crystal; space group; system; method; remark; result
Rh₃In₄; R3̄m, No. 166; -; PET-OMat-S (machine-learned potential); -; "arithmetic mean of the Voigt and Reuss shear moduli 48.29 GPa; VRH Young's modulus 127.4 GPa; C11 186.1 GPa; C12 89.80 GPa; C13 80.13 GPa; C33 182.5 GPa"
NaCaLuH₆; P6̄, No. 174; -; r2SCAN; -; E_form -0.6 eV per atom
CsNaTlPO₄; I4̄, No. 82; -; WC; -; E_form -2.0 eV per atom
ZnHg₂S₂Se; Cmc2₁, No. 36; -; PBEsol; -; cell volume per atom 24 Å³/atom
HfFeMg4; F-43m; -; mBEEF; not the ground state; "near-Fermi-level density of states (DOS, window half-width ≈ 0.2 eV) 0.478 states/eV per atom; spin polarization near EF -5.79 %; maximum spin magnetic moment on a single atom 2.983 Bohr magnetons"
Ta2Pt; I4/mcm; -; PET-OMat-S (machine-learned potential); -; bulk modulus 229 GPa
HfPt₃; Pm3̄m, No. 221; on the lattice of CrPt3; PBEsol; -; "near-Fermi-level density of states (DOS, window half-width ≈ 0.2 eV) 0.071 states/eV per atom; arithmetic mean of the Voigt and Reuss shear moduli 176.3 GPa; VRH Young's modulus 461.5 GPa; C11 576.7 GPa; C12 314.0 GPa; C44 214.8 GPa"
SrHg₂InBi; C2/m, No. 12; +2% biaxial strain in the (010) plane; r2SCAN; -; "largest Sr–ligand distance in the first coordination shell 3.963 Å; εzz (z normal to the (010) plane) -2.388 %"